Simulation summary

* CdZnTe2 in R3m: r2SCAN and r2SCAN+rVV10 (remark: signs depend on the cell's orientation) r33^el -5.62 pm/V, r22^el 3.26 pm/V, r51^el 2.16 pm/V, r13^el 2.18 pm/V